{"compound": "CdSb2", "space_group": "#96", "method": "PBEsol", "min. optical phonon freq. at Γ (imag. as negative) [cm^-1]": 20.75}